DFT results

According to r²SCAN+rVV10, the reaction Si-O + HF → Si-F + H-O of one molecule with one Si-O bond in OSG network (SiCOH) of composition Si₂₂C₂₂O₃₃H₆₆ with as many CH3 groups as silicon atoms (at one 1.62 Å bond picked as typical, with the attacked Si bonded to 3 O and 1 C, and the leaving O to 2 Si at an angle of 150° to the bond, with the molecule beside it, before it reacts) (remark: the glass is a bond-switching model) has a net Bader charge of the silicon atom under attack of 3.16 e, a Bader charge q(O) of the leaving atom of -1.65 e, a QTAIM charge of the molecule's F atom of -0.80 e and a Bader charge on the transferred H atom of 0.75 e.
At the RPBE level, Sn_6/TiN(100) (clean surface) (lowest form found, unreacted with the surface) (remark: the same calculation in r2SCAN+rVV10 missed its lab check; a larger cell may hold a lower, longer shape) shows an energy gain per atom on clustering of isolated adatoms (positive if clustering is favorable) of 0.42 eV, a cohesive energy per atom of the adsorbed cluster, including its bonding to the surface, vs. free atoms (positive = bound) of 2.52 eV, an energy cost of dividing into two surface-bound clusters with 4 and 2 atoms of 0.74 eV and an energy cost of dividing into two surface-bound clusters with 3 and 3 atoms of 0.48 eV.
At the HSE06 on r²SCAN geometries level, a Zn atom (neighbours O at 1.97, 1.97, 1.98 and 2.03 Å; nearest metal Ga at 2.91 Å; 4.94 Å from the defect) at an O vacancy (charge +1; the missing O was bonded to 1 In, 1 Ga and 1 Zn; nearest metals Ga at 1.8 Å, Zn at 1.9 Å, In at 2.4 Å, Zn at 3.3 Å and Zn at 3.4 Å) in amorphous InGaZnO_x (In/Ga/Zn molar ratio 2/1/2) (remark: not checked against measurements; a learned potential made the glass; the isotropic part lacks core polarization; this form is never the stable one in HSE06) shows an isotropic ⁶⁷Zn hyperfine coupling constant of 15.0 MHz, a ⁶⁷Zn hyperfine principal value (smallest in magnitude) of 14.0 MHz, a ⁶⁷Zn hyperfine tensor eigenvalue of second-largest magnitude of 14.3 MHz and a principal ⁶⁷Zn hyperfine coupling constant of largest magnitude of 16.6 MHz.
According to r2SCAN meta-GGA, an O atom (bonded to 1 In, 1 Ga and 1 Zn; to 1 In, 1 Ga and 2 Zn without the defect; 2.49 Å from the defect) at an O vacancy (charge 0; the missing O was bonded to 2 Ga and 1 Zn; nearest metals In at 2.1 Å, Zn at 2.1 Å, Ga at 2.2 Å, Ga at 2.9 Å and In at 3.2 Å) in amorphous InGaZnO4 (remark: not checked against measurements; a learned potential made the glass; with the core hole its sign may differ) has an O 1s binding energy shift in the initial-state approximation, relative to the O mean in the pristine film of 0.05 eV and an initial-state O 1s core-level binding energy shift relative to the same atom in the defect-free structure of 0.13 eV.
According to ωB97M-V//r²SCAN+rVV10, ClF₃/α-cristobalite SiO₂(101), single-silanol density 4.9 nm⁻² (coverage 0.61 per nm², intact) (remark: the same calculation in r2SCAN+rVV10 missed its lab check; at best metastable, as a reacted form is lower in r2SCAN+rVV10) has an adsorption energy, defined as E(adsorbate/surface) − E(surface) − E(free adsorbate) of -0.55 eV.
According to DD-PBE0 on HSE06 geometries, interstitial zirconium in diamond cubic Si (charge +1, spin 3/2, about Td symmetry, nucleus: Si with 4 Si at 2.35 to 2.36 Å, 6.1 Å from the atom with the most spin, mean of 24 alike) has a Voronoi atomic spin population ρ of 0.011 electrons.
According to RPBE//rev-vdW-DF2, the elementary step Ni(CH₂CHCH)* → Ni* + CH₂CHCH* on the Si-terminated NiSi₂(111) slab (remark: this method puts whole depositions too far uphill) has an energy change of the surface reaction, each species adsorbed on its own of -0.48 eV.
At the rev-vdW-DF2 level, an ordered monolayer of the sulfonic acid C12H26O3S (R-SO3H → RSO3* + ½ H2, R = dodecyl) on clean molybdenum (110) surface (4.09 molecules per nm², 2 per cell) (remark: this kind of calculation missed its lab check; such tilts were far too large) shows a tail tilt ⟨θ⟩ from the surface normal of 43.5 degrees.